{"formula": "interstitial La in amorphous Ta₂O₅", "case": "net charge +3, Fermi energy at midgap, cell average over ground-state sites", "xc": "PBEsol on r2SCAN geometries", "remark": "not checked against measurements; a learned potential made the glass; the glass settled further in some cells", "heat of solution relative to bulk La [eV]": -7.22, "solution energy relative to an isolated La atom [eV]": -11.96}
{"formula": "wurtzite AlN co-doped with Zn (16.7% of cation sites) and Si (16.7% of cation sites)", "case": "(0001) film, +2% biaxial strain, one Al₃₂Zn₈Si₈N₄₈ SQS", "xc": "DFT (r2SCAN)", "remark": "the same calculation in r2SCAN+rVV10 missed its lab check", "ion-clamped dielectric constant perpendicular to c": 4.52, "out-of-plane optical dielectric constant (parallel to c)": 4.64}
{"formula": "the gas-phase reaction TiCl3(StBu) → TiCl3 + StBu", "xc": "CCSD(T)//PBE0-D3(BJ)", "remark": "not checked against measurements", "reaction enthalpy for bond cleavage at 298 K [kJ/mol]": 276.4}
{"formula": "CH₃CHC* dissociation to CH₂CHC* and H* on NiSi(010) with mixed Ni/Si termination (indexed with b < a < c)", "xc": "harmonic transition-state theory on optB88-vdW//rev-vdW-DF2", "remark": "the same calculation in rev-vdW-DF2 missed its lab check on barriers", "log10 kf(200 °C) in s⁻¹": 3.6, "log10 kf(300 °C) in s⁻¹": 5.1, "log10 kf(400 °C) in s⁻¹": 6.2, "log10 of the reverse rate coefficient in s⁻¹ per surface site at 300 °C, for unit coverages of the reacting species": 3.1}
{"formula": "4H-SiC", "sg": "P63mc", "case": "Fe on C's site, 4H polytype, quasi-cubic (k) C site, charge +2, 2 unpaired electrons, Fe relaxed off the site, no free-carrier scattering, 1e20 defects/cm³, averaged over directions", "xc": "PBEsol (partly with r2SCAN force constants) + T-matrix and Boltzmann transport", "remark": "the same calculation in r2SCAN missed its lab check on dopants that give free carriers; the defect's scattering is probably a little low; leaves out scattering by the defect's spin or reorientation; may not be converged in the phonon mesh; from a small supercell, whose images affect the defect strongly; rough, as it relaxed to another structure than r2SCAN's; that move may be an artifact of one k-point; sensitive to a small gap between the defect's levels", "suppression of the phonon thermal conductivity at 300 K [%]": 73, "additional thermal resistivity at 300 K [m K/kW]": 6.3}
{"formula": "SnPdCa", "sg": "No. 62", "case": "relaxed using the r2SCAN functional, b the shortest axis and c the longest", "xc": "r2SCAN + Boltzmann transport with a constant relaxation time", "remark": "this method missed its lab check on Hall coefficients for a constant mean free path", "ordinary RH (B ∥ a, B → 0, 295 K) [×10⁻¹⁰ m³/C]": 2.75, "295 K ordinary Hall coeff. (low field, B along b, − for electrons, + for holes) [×10⁻¹⁰ m³/C]": -2.44, "low-field ordinary Hall coeff. (295 K, B ∥ c, n-type negative) [×10⁻¹⁰ m³/C]": -1.69, "orientation-averaged normal Hall coefficient at 295 K (low field, negative for n-type conduction) [×10⁻¹⁰ m³/C]": -0.458}
{"formula": "the reactant complex of the gas-phase protolysis Cu(acac)2 + N2H4 → Cu(NH2NH)(acac) + Hacac", "case": "doublet; Hacac: acetylacetone (enol), acac: acetylacetonate", "xc": "PW6B95-D3(BJ)//ωB97X-D3(BJ)", "remark": "not checked against measurements", "ΔH_298 with respect to the isolated reactants [kJ/mol]": -40.1}
{"formula": "bare (110) face of molybdenum", "case": "reaction GaMe3 → C3H8Ga* + H* (by C-H scission; GaMe3 = trimethylgallium) at a full inhibitor layer of butanethiol (bound by BuSH → C4H9S* + ½ H2; 5.9 per nm²), 1.54 nm² periodic slab, gas held at 10 Pa", "xc": "transition-state theory on r2SCAN+rVV10", "remark": "not checked against measurements; an unconfirmed saddle; assumes that the H is carried off; with estimated vibrations", "log10 of net reaction events per site per second at 150 °C, disregarding competing reactions": -23.9, "log10 of net reaction events per site per second at 250 °C, disregarding competing reactions": -19.6, "log10 of net reaction events per site per second at 350 °C, disregarding competing reactions": -16.6}
{"formula": "gaseous CF3CN", "case": "name: trifluoroacetonitrile", "xc": "ωB97M-V//ωB97X-D3(BJ)", "vertical ionisation energy (VIE) [eV]": 14.03, "adiabatic ionization energy [eV]": 13.55, "adiabatic electron affinity (AEA) [eV]": 0.09}
{"formula": "reaction Ti(NH2)CpCl3* → Ti(NH2)CpCl2* + Cl* on N/Ti-terminated TiN(100)", "xc": "optB88-vdW//rev-vdW-DF2", "remark": "the same calculation in rev-vdW-DF2 missed its lab check", "reaction barrier measured from the adsorbed reactant [eV]": 0.75}
{"formula": "bare TiC(100)", "case": "reaction SiMe3(NMe2) → SiMe3* + NMe2* (SiMe3(NMe2) = (dimethylamino)trimethylsilane), 1.21 nm² cell, gas at 10 Pa", "xc": "transition-state theory on optB88-vdW//r2SCAN+rVV10", "remark": "r2SCAN+rVV10 missed its lab check on sticking probabilities; the product can fall back, so it assumes a further step that takes 1 s", "log10 of net reaction events per site per second at 150 °C, disregarding competing reactions": -9.4, "log10 of net reaction events per site per second at 250 °C, disregarding competing reactions": -8.5, "log10 of net reaction events per site per second at 350 °C, disregarding competing reactions": -9.1, "log10 of net reaction events per site per second at 450 °C, disregarding competing reactions": -10.0}
{"formula": "neutral Rb atom interacting with a second neutral Rb atom in vacuum", "case": "lowest-energy state found, zero impact parameter, as a function of c.m. collision energy", "xc": "scalar-relativistic MP2", "remark": "not checked against measurements", "minimum internuclear distance at a collision energy of 1000 eV [angstrom]": 0.630, "minimum internuclear distance at a collision energy of 3000 eV [angstrom]": 0.4473}
{"formula": "a 4-atom W cluster on monolayer MoSe2", "case": "unreacted with the surface", "xc": "rev-vdW-DF2", "remark": "the same calculation in r2SCAN+rVV10 missed its lab check; rests on an intact structure that is metastable against reacting with the surface", "energy of the heaped or upright form less the flat-lying form [eV]": -1.06}
{"formula": "amorphous InZnO_x (In/Zn = 1/5)", "case": "O atom (bonded to 3 In and 1 Zn; 2.66 Å from the defect) at an O vacancy holding two H (charge 0; as two H on metals; the missing O was bonded to 1 In and 3 Zn; nearest metals Zn at 2.0 Å, Zn at 2.1 Å, In at 2.4 Å, Zn at 2.6 Å and Zn at 2.6 Å)", "xc": "LAK on r2SCAN geometries", "remark": "such values missed their lab check; a learned potential made the glass", "nuclear quadrupole coupling constant C_Q of ¹⁷O [MHz]": 2.76}
{"formula": "Ir on W's site in free-standing monolayer 2H-WS2", "xc": "hybrid DFT (HSE06)", "remark": "such values missed their lab check", "(+1/+2) charge transition level above the VBM [eV]": -0.27, "(+1/+2) charge transition level below the CBM [eV]": 2.63, "vacuum-referenced (+2/+1) charge transition level [eV]": -6.39, "(0/+1) charge transition level above the VBM [eV]": 0.77, "(0/+1) charge transition level below the CBM [eV]": 1.59, "vacuum-referenced (+1/0) charge transition level [eV]": -5.34}
{"formula": "asymmetric 48° grain boundary (0 -1 0)/(3 -2 0) in δ-Ni2Si", "xc": "DFT-PBEsol", "remark": "not checked against measurements; may depend on the cell's size", "excess energy of the grain boundary per unit area [J/m^2]": 0.94}
{"formula": "layered hexagonal GaN (layers constrained to be planar) doped with 6.25% Zn on the cation sublattice and charge-compensated by 2.08% vacancies on the N sublattice", "case": "fully relaxed, single Ga₄₅Zn₃N₄₇ SQS", "xc": "r2SCAN+rVV10", "effective CN of Ga": 3.6, "mean bond length around Ga [angstrom]": 1.946, "effective CN of Zn": 3.5, "mean bond length around Zn [angstrom]": 1.996, "effective CN of N": 3.7, "mean bond length around N [angstrom]": 1.947}
{"formula": "bare RuAl(110)", "case": "S atom (bonded to 2 Ru and Al of the surface) of reacted H2S (split into S (on Al and Ru) and 2 × H (on Ru)), coverage 1.00 per nm²", "xc": "PBEsol ΔSCF on r2SCAN+rVV10 geometries", "remark": "not checked against measurements; other products may be lower", "S 2p3/2 binding energy shift relative to S bonded to 2 H in gas-phase H₂S, with the work function of the adsorbate-free surface added [eV]": -4.09}
{"formula": "interstitial Rh in amorphous W₃₆Si₁₄N₅₀", "case": "geometry-optimized from the largest cavities, site average", "xc": "PBEsol on r2SCAN geometries", "remark": "not checked against measurements; a learned potential made the glass; the glass settled further at some sites", "heat of solution relative to bulk Rh [eV]": 0.33}
{"formula": "GeTe", "sg": "No. 160", "case": "(112̄0) cleavage, polar rhombohedral structure, with a stepped cut in a cell of 6.08 × 8.81 Å at 94°", "xc": "HSE06 on r2SCAN geometries", "remark": "not checked against measurements", "Griffith work of fracture after relaxation (both fracture surfaces together, lowest-energy structure identified by r2SCAN) [J/m^2]": 0.593}
{"formula": "pseudomorphic Co on Pd(100)", "xc": "r2SCAN+rVV10", "remark": "this method missed its lab check on wetting; the slab's magnetism may be an artefact", "Eb(1 ML) = (E_slab + N E_atom − EML/slab)/N [eV]": 4.60, "overlayer-to-subsurface energy difference per atom, E_sub − E_surf, for the first ML capped by one substrate layer [eV]": -0.53}
{"formula": "amorphous oxide with a metal composition of In:Ga:Zn = 3:1:1", "case": "O atom (neighbours Zn at 2.02 Å (which has 4 O), In at 2.10 Å (5 O), In at 2.32 Å (6 O), In at 2.57 Å (7 O); 2.91 Å from the defect) at an O vacancy (charge +1; the missing O was bonded to 2 In and 1 Ga; nearest metals Ga at 1.9 Å, In at 2.2 Å, In at 2.6 Å, In at 3.5 Å and In at 3.7 Å)", "xc": "DFT (r2SCAN)", "remark": "not checked against measurements; a learned potential made the glass; it may ionize in a larger cell; this form is never the stable one in HSE06", "¹⁷O a_iso [MHz]": -54.2, "principal value of A(¹⁷O) with the smallest magnitude [MHz]": -47.2, "¹⁷O hyperfine principal value (intermediate in magnitude) [MHz]": -48.2, "largest-magnitude principal value of the ¹⁷O hyperfine tensor [MHz]": -67.3}
{"formula": "(0001) surface of β-Si₃N₄ with 6.0 OH and 6.0 NH groups per square nanometre", "case": "reaction RuCpEt(CO)2 → Ru(C5H5)Et(CO)* + CO (RuCpEt(CO)2 = dicarbonyl(cyclopentadienyl)(ethyl)ruthenium), 1.50 nm² surface unit cell", "xc": "ωB97M-V//r2SCAN+rVV10", "remark": "not checked against measurements; the slab has a lower form", "adsorbed-product state energy with respect to the isolated reactants [eV]": 0.61, "reaction energy including product desorption, relative to the separated reactants [eV]": 0.72, "energy of desorption of the volatile product [eV]": 0.11}
{"formula": "gaseous SiF4(PMe3)", "case": "name: tetrafluoro(trimethylphosphine)silicon", "xc": "r2SCAN-D4//ωB97X-D3(BJ)", "remark": "not checked against measurements; the ion is at best metastable", "vertical detachment energy (VDE) of the anion as a loosely bound fragment complex [eV]": 2.62}